rev-vdW-DF2 predicts that the splitting of surface-bound BC into surface-bound B and C atoms on (10$\bar{1}$2)-oriented, Si-terminated NbSi$_2$ (remark: the saddle has no imaginary mode on a rigid slab; the surface itself rearranges; the barrier may be too low, as DFT didn't follow the whole path) has a B-C distance in the transition state (breaking bond) of 2.64 Å, a net Bader charge on the adsorbate in the transition state of -2.96 e and a zero-point correction to the forward barrier of -0.05 eV.
rev-vdW-DF2 gives the reaction BC* → B* + C* on Al/Sc-terminated Al3Sc(111) a B-C distance in the transition state (breaking bond) of 2.26 Å, a magnitude of the transition state's imaginary frequency (rigid slab) of 88 cm-1, a net Bader charge on the adsorbate in the transition state of -4.51 e and a zero-point correction to the forward barrier of -0.05 eV.
rev-vdW-DF2 gives the formation of adsorbed carbon and boron atoms from BC adsorbed on Rh(211) a B-C distance in the transition state (breaking bond) of 2.04 Å, a magnitude of the transition state's imaginary frequency (rigid slab) of 239 cm-1, a net Bader charge on the adsorbate in the transition state of -0.20 e and a zero-point correction to the forward barrier of -0.05 eV.
rev-vdW-DF2 gives the splitting of surface-bound BC into surface-bound B and C atoms on (100)-oriented, Al-terminated RuAl a B-C distance in the transition state (breaking bond) of 2.18 Å, a magnitude of the transition state's imaginary frequency (rigid slab) of 310 cm-1, a net Bader charge on the adsorbate in the transition state of -3.27 e and a zero-point correction to the forward barrier of -0.06 eV.
rev-vdW-DF2 gives the reaction BC* → B* + C* on Al/Rh-terminated RhAl(110) a B-C distance in the transition state (breaking bond) of 2.29 Å, a magnitude of the transition state's imaginary frequency (rigid slab) of 227 cm-1, a net Bader charge on the adsorbate in the transition state of -1.55 e and a zero-point correction to the forward barrier of -0.06 eV.